Simulation summary

a-InZnO (In:Zn = 5:1), O atom (bonded to 2 In and 1 Zn; 2.58 Å from the defect) at an O vacancy holding two H (charge 0; as two H on metals; the missing O was bonded to 3 In; nearest metals In at 2.0 Å, In at 2.1 Å, In at 2.2 Å, In at 3.3 Å and Zn at 3.3 Å) by LAK on r2SCAN geometries (remark: such values missed their lab check; a learned potential made the glass) => ¹⁷O quadrupole coupling constant (C_Q) 4.28 MHz